Simulation summary

Task: estimate the r2SCAN meta-GGA result for Mg2AlB2 (Cmmm).
Answer: net magnetic moment 0.00 μB/atom

Q: What does r2SCAN meta-GGA give for the molybdenum cobalt phosphide MoCoP (P-62m, No. 189)?
A: The calculated band gap is 0.00 eV.

Task: estimate the HSE06, as a correction to r2SCAN+rVV10 result for Ta₂VO₁₅As₃(010) surface (P2/c, No. 13).
Answer: ionisation energy by HSE06 10.48 eV

Task: estimate the r2SCAN+rVV10 result for Ga3AsSe3 (Pc).
Answer: density 5.13 g/cm³, energy above competing phases 0 meV/atom and cohesive energy 3.52 eV/atom

Task: estimate the r2SCAN meta-GGA result for Al28SiC20 (R3).
Answer: density 2.92 g/cm³ and cohesive energy 5.38 eV/atom

Q: What does r2SCAN meta-GGA give for Ca5Ga6O14 (Cc)?
A: The volume is 12.6 Å³/atom.

Q: What does r2SCAN meta-GGA give for SiAs₂ (Pnma, No. 62)?
A: The bulk modulus is 22 GPa.

Task: estimate the HSE06 hybrid DFT result for Sc₂Zn₂Ba₃As₂O₅ (I4/mmm, No. 139).
Answer: calculated least direct gap 1.18 eV, calculated band gap with spin-orbit coupling 1.06 eV, density 5.74 g/cm³ and energy above competing phases -37 meV/atom

Q: What does r2SCAN meta-GGA give for the (110) surface of KCaF3 (Pnma)?
A: The surface energy is 0.48 J/m2.

Q: What does HSE06 hybrid DFT give for AlYCaSiO₆ (Pc, No. 7)?
A: The calculated band gap is 7.06 eV.

Q: What does the study of a defect (r2SCAN, against HSE06's band edges) give for Hᵢ in cesium niobium molybdenum oxide Cs₄Nb₄Mo₃O₁₄ (P-6, No. 174)?
A: The defect's formation energy in mid-gap, under the growth that favours it is 1.88 eV.

Q: What does r2SCAN meta-GGA give for TlCdZr₁₂C₆Te₄ (Amm2, No. 38)?
A: The shear modulus is 77 GPa and the Young's modulus is 192 GPa.

Task: estimate the r2SCAN meta-GGA result for the zirconium cobalt gold carbide Zr₃₆CoAu₁₇C₁₈ (Amm2, No. 38).
Answer: net magnetic moment 0.00 μB/atom

Task: estimate the r2SCAN meta-GGA result for cubic Mg₃P₂.
Answer: density 2.07 g/cm³, energy above competing phases -212 meV/atom and cohesive energy 3.20 eV/atom
Experiment gives it a density of 2.055 g/cm³.

Q: What does r2SCAN meta-GGA give for B2CS (Pmc21)?
A: The formation energy is -0.20 eV/atom.

Q: What does an estimate of Ce³⁺'s light (r2SCAN+U ΔSCF and a learned potential's force constants, scaled to measurement) give for LuLaB₂O₆ (P2₁/c, No. 14)?
A: The estimated energy of Ce³⁺'s 5d-4f emission is 3.13 eV.

Task: estimate the r2SCAN meta-GGA result for TlSbS₂ (R-3, No. 148).
Answer: formation energy -0.40 eV/atom

Task: estimate the r2SCAN meta-GGA result for Al₃CdSiP₅ (P2₁, No. 4).
Answer: bulk modulus 87 GPa

Task: estimate the r2SCANh result for PdCd₇Ag₁₆Ge₈S₃₂ (P1, No. 1).
Answer: calculated band gap with spin-orbit coupling 0.87 eV, density 4.79 g/cm³ and energy above competing phases 20 meV/atom

Task: estimate the DFT-LDA result for the copper nickel germanide Cu₂NiGe (Pmmn, No. 59).
Answer: shear modulus 57 GPa and Young's modulus 156 GPa

Q: What does r2SCAN+rVV10 give for the Sr-Zr-Zn compound Sr₃Zr₄Zn₁₀ (P-6m2, No. 187)?
A: The volume is 22.8 Å³/atom.

Q: What does HSE06 hybrid DFT give for V₇HfGd₇SiO₃₂ (I222, No. 23)?
A: The calculated band gap is 4.01 eV.

Task: estimate the r2SCAN meta-GGA result for Hᵢ in chalcopyrite Ga₀.₅Al₀.₅N.
Answer: binding energy of one added H atom -2.95 eV, volume that one added H atom takes up 2.6 Å³ and change of the cell's net moment with one H atom added 1 μB

Q: What does r2SCAN+rVV10 give for CsBiTeS (P21/c)?
A: The density is 5.78 g/cm³, the energy above competing phases is 41 meV/atom and the cohesive energy is 3.02 eV/atom.